Simulation summary

We ran PBE+D3(BJ) on HfS2 [P-3m1] (on the lattice of NbS2) and found that its mean nearest-neighbour distance is 2.478 Å and its average distance from the Hf site to its 6 nearest neighbors is 2.478 Å.
When MnTiO$_3$-II ((0001) biaxial strain, ε = -1.5%) is calculated with PBE, the calculated band gap is 0.9 eV.